Computed values

The V_C–Mg_C center in diamond (C) (charge -2, spin 1, about D3d symmetry, nucleus: C with 4 C at 1.50 to 1.55 Å, 1.5 Å from the atom with the most spin, mean of 6 alike) was studied in DD-PBE0 on HSE06 geometries, where its isotropic HFCC for ¹³C equals -4.67 MHz, its ¹³C anisotropic hyperfine parameter b (A∥ = a + 2b) equals 0.40 MHz and its spin-up minus spin-down electron count in the atom's Voronoi cell equals -0.002 electrons. Pd on Mg's site in MgO [Fm-3m] (charge +1, spin 1/2, about D4h symmetry, nucleus: Mg with 6 O at 2.05 to 2.11 Å, 4.26 Å from the atom with the most spin, mean of 2 alike) was studied in PBEsol on HSE06 geometries (remark: the isotropic part lacks core polarization), where its isotropic HFCC of magnesium-25 equals -4.77 MHz and its axial component b of the ²⁵Mg hyperfine tensor (A_∥ = A_iso + 2b) equals -0.57 MHz.